{"formula": "In5PAs4", "sg": "R-3m", "xc": "PET-OMAD-S (machine-learned potential)", "lowest zone-center optical phonon frequency (negative if imaginary) [1/cm]": 47.68}
{"formula": "MgCd2ZnS4", "sg": "P-42m", "xc": "PET-MAD-S 1.6 (machine-learned potential)", "lowest zone-center optical phonon frequency (negative if imaginary) [1/cm]": 57.14}
{"formula": "FeSi5", "sg": "I4/mcm", "xc": "PET-OMat-S (machine-learned potential)", "lowest zone-center optical phonon frequency (negative if imaginary) [1/cm]": 111.8}
{"formula": "RuCo6", "sg": "C2/m", "xc": "MACE-MPA-0 (machine-learned potential)", "lowest zone-center optical phonon frequency (negative if imaginary) [1/cm]": 131.6}